DFT results

Calculations on a surface Ta atom (bonded to H and 10 Ta, and to Si of the adsorbate; 0.1 Å above the adsorbate-free surface's top heavy atom; one of 2 alike) beside the adsorbed product of the step SiH2Cl2 → SiH2Cl* + Cl* on bare (110)-oriented tantalum surface (coverage 0.81 per nm²) with r2SCAN ΔSCF on r2SCAN+rVV10 geometries (remark: its lab check passed, but had no case like this; the product may have lower forms) yield a binding energy of the Ta 4f7/2 photoemission line (zero at the Fermi level, calibrated using one measured line) of 21.84 eV, a Ta 4f7/2 core-level shift with respect to the substrate line of 0.27 eV, a Ta 4f7/2 initial-state shift vs. the substrate line of 0.31 eV and a core-hole screening contribution to the Ta 4f7/2 BE shift relative to the substrate signal of -0.04 eV.
With RPBE ΔSCF on r2SCAN+rVV10 geometries, we obtain for a surface Ta atom (bonded to 5 N, and to Ga of the adsorbate; 0.7 Å below the adsorbate-free surface's top heavy atom) beside reacted GaCl3 (split into Cl2Ga (on Ta) and Cl (on Ta)) on bare cubic TaN(100), distorted (coverage 0.65 per nm²) (remark: its lab check passed, but had no case like this; the thin slab distorts; the surface is metastable, as it has a lower form; the slab is probably too thin, so it may be 0.4 eV off; its calibration, in a metal, may not carry over; other products may be lower) a binding energy of the Ta 4f7/2 photoemission line (zero at the Fermi level, calibrated using one measured line) of 23.54 eV.